Simulation summary

crystal  case  functional  remark  Ti-Cl separation at the saddle point (bond formed in the reaction) [Å]  interatomic Cl-H distance in the activated complex (bond cleaved by the reaction) [Å]  lower bound on the imaginary frequency of the first-order saddle point [1/cm]
bare TiO2 anatase (001)  etch step *TiCl + HCl(g) → *TiCl-Cl + H (on 1 O) (HCl splitting its H-Cl bond; once the site has reacted with 1 HCl), surface unit cell of 1.28 nm²  r²SCAN+rVV10  the saddle covers only a later part of the step; the surface is metastable, as it has a lower form  2.66  1.37  206